When one Al atom on free-standing monolayer 1H-WS2 with two neighbouring S vacancies in the upper face is calculated with RPBE on r²SCAN+rVV10 geometries (remark: the same calculation in r2SCAN+rVV10 missed its lab check), the binding energy at the most stable site, relative to the free atom (positive = bound) is 1.78 eV, the energy at the penetration transition state, referenced to the free atom is 1.58 eV, the lowest-energy-site energy with respect to an adatom on the pristine monolayer is -1.27 eV and the energy relative to an adatom on the pristine sheet at the transition state for passing through is 2.09 eV.

When an O atom (bonded to 2 Ga and 2 Zn; 2.80 Å from the defect) at an O vacancy holding one H (charge +1; as H on metal; the missing O was bonded to 2 Ga and 1 Zn; nearest metals Ga at 1.8 Å, Zn at 2.3 Å, Ga at 2.3 Å, Zn at 3.1 Å and Ga at 3.1 Å) in amorphous mixed oxide of indium, gallium and zinc in the atomic proportions 1:3:6 is calculated with r2SCAN (remark: not checked against measurements; a learned potential made the glass; without the cell's charged background, about 0.2 eV higher per unit of positive charge; with the core hole its sign may differ), the initial-state O 1s binding energy relative to the average for oxygen in the defect-free film is 0.46 eV and the O 1s BE shift (initial state only, same atom, defective minus pristine) is -0.03 eV.

When InCd<sub>3</sub> in No. 221 (r2SCAN structure) is calculated with r²SCAN + Boltzmann transport with a constant mean free path (remark: not checked against measurements; the lattice has imaginary phonons at 295 K in one or more functionals), the transverse orbital magnetoresistance Δρ/ρ at Bλ = 100 T nm (averaged over three axes) is 2.4 %, the transverse orbital magnetoresistance Δρ/ρ at Bλ = 1000 T nm (averaged over three axes) is 52 %, the longitudinal orbital MR (three-axis average, field × mean free path = 100 T nm) is 2.0 % and the longitudinal orbital MR (three-axis average, field × mean free path = 1000 T nm) is 35 %.

When the [1-10] STGB Σ99(771) of fcc-Cu is calculated with r2SCAN (remark: not checked against measurements), the interfacial work of separation is 2.98 J/m².

We ran HSE06 on B<sub>S</sub> in ordered GeSe<sub>0.75</sub>S<sub>0.25</sub> in No. 2 (an ordered alloy) and found that its nearest-neighbor B-Ge distance (charge state +1) is 2.01 Å, its off-centre displacement of the B atom at charge +1 is 1.13 Å, its nearest-neighbor B-Ge distance (charge state -1) is 2.10 Å, its off-centre displacement of the B atom at charge -1 is 0.24 Å, its nearest-neighbor B-Ge distance (charge state -2) is 2.10 Å and its off-centre displacement of the B atom at charge -2 is 0.21 Å.

When Ti at the (11-21)[1-100] symmetric tilt grain boundary in hcp Ru (one solute atom per 0.84 nm²) is calculated with PBEsol (remark: only its sign in r2SCAN was checked against measurements), the Rice-Wang ΔW<sub>sep</sub> per solute, no solute migration to a better surface site after cleavage (< 0 embrittling) is -0.18 eV.

We ran ωB97X-D3(BJ) on an intermediate of the gas-phase ligand exchange AlH(CH3)2 + Zn(C2H5)2 → Al(C2H5)(CH3)2 + ZnH(C2H5) (singlet, with both the old and the new bonds) and found that its distance between the Al and H atoms whose bond is broken in the reaction is 1.80 Å, its Al–H Mayer BO (bond cleaved in the reaction) is 0.31, its distance between the Zn and C atoms whose bond is broken in the reaction is 2.26 Å, its Zn–C Mayer BO (bond cleaved in the reaction) is 0.38, its Al-C bond distance (bond that forms during the reaction) is 2.09 Å and its Mayer bond index of the Al-C bond that the reaction creates is 0.67.

When Al(Me-amd)Cl2* → AlCl2* + Me-amd* on Al/Ir-terminated IrAl(110) (Me-amd: N,N'-dimethylacetamidinate) is calculated with optB88-vdW//rev-vdW-DF2 (remark: the same calculation in rev-vdW-DF2 missed its lab check; the top lies below the separated reactants or products), the barrier height from the adsorbed reactant to the transition state is 0.15 eV and the apparent activation energy relative to the gas-phase reactant is -2.00 eV.

When F<sub>O</sub> in cubic strontium titanium oxide in No. 221 is calculated with HSE06, the nearest-neighbor F-Ti distance (charge state +1) is 2.12 Å and the off-centre displacement of the F atom at charge +1 is 0.01 Å.

When the aqueous cleavage of the Sb-O bond of Sb(OH)2-OSb(OH)2 (a cluster model of the native oxide of a III-V compound of Sb) by HF2⁻ (3 further explicit waters, etchant at 1 mol/L, associative path) is calculated with ωB97M-V/C-PCM//B3LYP-D4 (remark: this method missed its lab check), the Δ‡G at 25 °C (greatest increase from the reactants or any preceding local minimum) is 29.4 kJ mol⁻¹ and the base-10 logarithm of the per-bond Eyring rate in s⁻¹ at 25 °C and an etchant concentration of 1 mol L⁻¹ is 7.6.

We ran HSE06 on substitutional N on the Se site in freestanding InSe monolayer and found that its q at E<sub>F</sub> = E<sub>VBM</sub> + E<sub>g</sub>/2 is 0.00 e, its maximum stable defect charge q<sub>max</sub> is 1 e and its minimum stable charge state is -1 e.

When an O atom (bonded to 2 Ga and 1 Zn; 3.34 Å from the defect) at an O vacancy (charge +2; the missing O was bonded to 2 Ga and 1 Zn; nearest metals Zn at 2.2 Å, Ga at 2.3 Å, Ga at 2.3 Å, Ga at 3.0 Å and Ga at 3.2 Å) in amorphous mixed oxide of indium, gallium and zinc in the atomic proportions 1:2:1 is calculated with r2SCAN (remark: not checked against measurements; a learned potential made the glass; without the cell's charged background, about 0.2 eV higher per unit of positive charge; with the core hole its sign may differ), the initial-state O 1s binding energy relative to the average for oxygen in the defect-free film is 0.14 eV and the O 1s BE shift (initial state only, same atom, defective minus pristine) is 0.07 eV.

We ran rev-vdW-DF2 on the reaction RhF5* → RhF4* + F* on Si-terminated MnP-type RhSi(011) (axes b < a < c) (remark: the saddle is mainly another motion than the bond's breaking; further bonds break past the saddle) and found that its breaking Rh-F bond distance at the TS is 2.19 Å, its magnitude of the TS imaginary frequency with the slab atoms held fixed is 32 cm^-1, its net charge on the adsorbate at the saddle point (Bader partitioning) is -2.06 e and its ZPE difference between transition state and initial state is -0.01 eV.

When Zr<sub>i</sub> in monoclinic zirconium oxide in No. 14 (charge +3, spin 1/2, about C1 symmetry, nucleus: Zr with 7 O at 2.01 to 2.26 Å, 2.96 Å from the atom with the most spin) is calculated with PBEsol on HSE06 geometries (remark: hardly checked against measurements for such a metal; much of the isotropic part may be the PAW potential's error; the isotropic part is numerically unsure by about 3 MHz; the orbital term is left out, and may be large; the isotropic part lacks core polarization), the isotropic hyperfine parameter a for zirconium-91 is 4.82 MHz.

We ran CCSD(T)//ωB97X-D3(BJ) on the gas-phase dissociative electron attachment e⁻ + GaMe(NH2)2 → Ga(NH2)2⁻ + CH3 (remark: not checked against measurements) and found that its thermochemical threshold at 0 K is 1.90 eV.

When CH<sub>3</sub>C(CH<sub>2</sub>)NC(CH<sub>3</sub>)NC(CH<sub>2</sub>)CH<sub>3</sub>(ads) → CH<sub>3</sub>C(CH<sub>2</sub>)NC(CH<sub>3</sub>)NC(CH<sub>2</sub>)CH<sub>2</sub>(ads) + H(ads) on Ni-terminated δ-Ni<sub>2</sub>Si(100) (axes b < a < c) is calculated with r²SCAN+rVV10//rev-vdW-DF2 (remark: not checked against measurements), the reaction energy with each species adsorbed separately is 0.25 eV.

When substitutional Nb on the Rh site at the 1/2⟨110⟩ edge dislocation in Rh (metallic rhodium) in No. 225 (Burgers vector 1/2⟨110⟩, line along ⟨112⟩, glide plane (111), one defect per 9.3 Å of line) is calculated with r²SCAN on PBEsol geometries (remark: this method missed its lab check in other metals), the segregation energy to the dislocation, sign chosen so that positive means attraction is 0.47 eV.

We ran B3LYP-D4/C-PCM with no outer waters on [Ru(C<sub>2</sub>H<sub>7</sub>NO)(H<sub>2</sub>O)<sub>4</sub>]2+ (solvent: water) (octahedral, singlet, ligand bound by 1 alcohol OH and 1 amine N, protonated at coordinated alcohol O; ligand, in any protonation state: ethanolamine) and found that its r(Ru–N_amine) is 2.092 Å, its bond length from Ru to the ligand's alcohol OH is 2.130 Å, its length of the shortest Ru–OH₂ bond is 2.140 Å and its largest Ru–O<sub>w</sub> bond distance is 2.190 Å.

We ran ωB97M-V/SMD//B3LYP-D4 on the second transition state in the aqueous cleavage of the Si-H bond of Si(OSiH3)(SiH3)2-H (a cluster model of silicon's native oxide) by OH⁻ (3 further explicit waters, etchant at 1 mol/L, associative path; at this point: Si-H breaks and 2 H transfers) and found that its Wiberg index of the scissile Si–H bond to the leaving group is 0.15, its q<sub>IAO</sub>(central Si) is 1.01 e and its net atomic charge of the leaving H from IAO population analysis is -0.36 e.

We ran LC-ωPBE-D3(BJ)/SMD//B3LYP-D4 with no outer waters on the aqueous conversion of [Hf(CH4N2O)(OH)4(H2O)] (octahedral, singlet, ligand bound by 1 carbonyl O) to [Hf(CH4N2O)(OH)4] (trigonal bipyramidal, singlet, ligand bound by 1 carbonyl O) (balanced by liquid water; ligand, in any protonation state: urea) (remark: not checked against measurements) and found that its standard-state Gibbs free energy change (25 °C) is 7.1 kJ mol⁻¹.

We ran B2GP-PLYP-D3(BJ)//ωB97X-D3(BJ) on the gas-phase DEA channel Rh(O<sub>2</sub>CH)<sub>3</sub> + e⁻ → Rh(O<sub>2</sub>CH)<sub>2</sub>⁻ + O<sub>2</sub>CH (remark: not checked against measurements) and found that its thermochemical threshold at 0 K is 1.10 eV.

We ran HSE06 on Pt<sub>Al</sub> in wurtzite aluminium nitride in No. 186 (in its lowest form at each charge) (remark: not checked against measurements) and found that its relaxation volume ΔV<sub>rel</sub> of the 0 charge state is 7.6 Å³, its slope of the defect formation energy versus biaxial strain in the (001) plane (tensile positive) for charge state 0 is -119 meV/% and its ∂E<sub>form</sub>/∂ε for [100] uniaxial loading with free lateral relaxation, tensile strain positive, charge 0 is -42 meV/%.

We ran B3LYP-D4/C-PCM with no outer waters on [Co(NH<sub>3</sub>)<sub>6</sub>]2+ (solvent: water) (octahedral, quartet) and found that its highest normal-mode frequency (harmonic) is 3569 cm^-1.

When the activated complex of the gas-phase reaction in which SiH<sub>2</sub>Cl<sub>2</sub> silylates GaF<sub>3</sub> to yield Ga(SiHCl<sub>2</sub>)F<sub>2</sub> and HF (singlet path) is calculated with ωB97X-D3(BJ), the forming H–F bond length is 1.21 Å and the MBO of the forming H–F bond is 0.38.